First-principles data

crystal; symmetry; functional; net spin moment [μB/atom]
LaAl2Ge2; P-3m1; r2SCAN+rVV10; 0.00